First-principles data

With r²SCAN on HSE06 geometries, we obtain for the Ga–Ga complex (Ga_{As}–Ga_{As}) in zincblende AsGa (charge +1, spin 1/2, about Cs symmetry, nucleus: As with 4 Ga at 2.45 to 2.47 Å, 3.39 Å from the atom with the most spin, mean of 2 alike) (remark: the ground state is unsure; the isotropic part lacks core polarization; in a test radical the isotropic part was over 25% off the all-electron value) a ⁷⁵As isotropic hyperfine coupling constant a_iso of 54.6 MHz and a ⁷⁵As anisotropic HFCC (A∥ − A_iso)/2 of 22.3 MHz.